DFT results

Compound & Symmetry & Case & Theory & Remark & Result \\
\hline
Ti2AgAl3 & R-3m & - & GGA-PBEsol & - & formation energy per atom -0.29 eV per atom \\
MoTaSi4C6 & P3m1 & - & HSE & - & computed energy gap 0.00 eV \\
MnIr5 & Cmmm & - & GGA-PBEsol & - & formation energy per atom -0.10 eV per atom \\
BiInK2Cl6 & R3 & +2.25% shear strain between [11-20] and [0001] & HSE & - & computed direct band gap 3.081 eV \\
Zn3Hg2Pt & P4/mmm & - & HSE & - & computed energy gap 0.00 eV \\
AlTi2InSb4 & R3m & - & SevenNet-0 (machine-learned potential) & - & lowest q = 0 optical phonon frequency ν_opt (minus sign if imaginary) 20.60 cm-1 \\
Si2Te3S & C2 & - & HSE & doubtful: it includes the strain energy of another functional's geometry & energy of mixing ΔE_mix (reference states: SiS2 and SiTe2, both in space group I-42d) 25.88 meV per atom \\
SnNiLuLi & F-43m & +1% biaxial strain in the (001) plane & GGA-PBEsol & - & lowest q = 0 optical phonon frequency ν_opt (minus sign if imaginary) 142.6 cm-1 \\
IrRbCs2Cl6 & Fm-3m & - & MS2 & doubtful: it includes the strain energy of another functional's geometry & formation energy per atom -1.53 eV per atom \\
MgIn2GeN4 & I-42m & - & GGA-PBEsol & - & atomic volume 13.6 Å³ per atom \\
NiZrSi2 & P4/nmm & - & HSE & - & formation energy per atom -0.69 eV per atom \\
GeC & P4_2/mnm & - & GGA-PBEsol & - & atomic volume 12.6 Å³ per atom \\
ScYLa2O6 & P-6m2 & - & r2SCAN+D3(BJ)-ATM & - & static k value 18.9 \\
LaNa2AgI6 & R3 & - & SevenNet-l3i5+D3(BJ) (machine-learned potential) & - & formation energy per atom -1.39 eV per atom \\
MgBaCs2I2Br4 & I4/mmm & - & SG4 & - & orientationally averaged effective hole mass (harmonic average) 1.421 m₀ \\
InLi2Pt & P4/mmm & - & r²SCAN & - & ρab (phonon-limited, 300 K) 11.66 μΩ-cm; phonon-limited resistivity along the c axis at 300 K 19.93 μΩ-cm; electron-phonon coupling constant λ 0.566; electron mean free path λ (300 K) 8.053 nm \\
LaAgMo2O8 & I-4 & - & DD-RSH-CAM & - & computed direct band gap 5.521 eV \\
RbCsBr2F2 & I4mm & - & r2SCAN+D3(BJ) & - & static k value 8.2 \\
Al3NiCoRu & P4mm & -1% biaxial strain in the (110) plane & rMS-RPBEl & - & atomic volume 12.1 Å³ per atom \\
Na2AgAsO4 & I-4 & - & GGA-PBEsol & - & atomic volume 14.0 Å³ per atom \\
AuCs2Cl & Cmcm & -1.2% biaxial strain in the (001) plane & GGA-PBEsol & - & atomic volume 39.4 Å³ per atom \\
In2As2STe5 & R3m & - & DFT-LDA & - & bulk modulus B0 42 GPa \\
SrAlInSnO6 & R3 & - & HSE & - & computed energy gap 4.47 eV \\
La2Cu2Sb2N & I4/mmm & - & r2SCAN+D3(BJ) & - & mean density of states in a window of roughly ±0.2 eV centred on EF 0.645 states/eV per atom \\